Calculated properties

AlH(N(CH3)3) adsorbed on Al/Cu-terminated θ-CuAl2(101) by rev-vdW-DF2 -> shortest interfacial Al–Cu bond, adsorbate Al to surface Cu 2.46 Å, shortest bond between an Al atom of the adsorbate and an Al atom of the surface 2.71 Å, shortest interfacial H–Al bond, adsorbate H to surface Al 1.82 Å, d_Al–N of the adsorbed species 2.10 Å, r_max(C–N), adsorbate-internal bonds 1.49 Å, d_Al–H of the adsorbed species 1.70 Å